Compound, Symmetry, Case, Theory, Remark, Result
AlGaTe3, "Cc, #9", -, r²SCAN, -, formation energy -0.47 eV/atom
K2CrH5, "P4/mmm, #123", -, HSE06, -, theoretical band gap 4.18 eV
ZnAs2Te, R3m, -, vdW-DF2, -, formation energy -0.12 eV/atom
PtSnTe3S, "P3m1, #156", -, rev-vdW-DF2, -, density of states within about 0.2 eV of the Fermi level 0.480 states/eV per atom
antiperovskite Sr3PbO, "Pm-3m, #221", +2% biaxial (110) strain at constant perpendicular cell length, vdW-DF2, -, lowest optical phonon at the zone centre (negative if imaginary) 50.21 cm⁻¹
CaYPt2, "P4/mmm, #123", -, HSE06, -, bulk modulus 80 GPa
LiBa4CuC2O10, "I-42m, #121", +0.75% strain applied along the [100] axis, r²SCAN, without LO-TO splitting, highest zone-center phonon 1456 cm-1
MgZn3Se4, Amm2, -, r²SCAN, -, electron effective mass 0.16 m_e
Mg4CdZnO6, P-3m1, -0.8% uniaxial strain along [0001], PBEsol, -, volume 10.0 Å³/atom
Ba2MgIn3, "Cm, #8", under biaxial strain of -1.5% in the (001) plane, SevenNet-l3i5 (machine-learned potential), -, "energy relative to the unstrained cell 2.374 meV/atom; mean in-plane stress, positive in tension -0.759 GPa"
Ta3NbMo2, P4/mmm, -, r²SCAN, -, density of states within about 0.2 eV of the Fermi level 0.935 states/eV per atom
InGaBP3, "P6_3mc, #186", under biaxial strain of -3% in the (0001) plane, GAM, -, "energy relative to the unstrained cell 21.19 meV/atom; mean in-plane stress, positive in tension -6.086 GPa"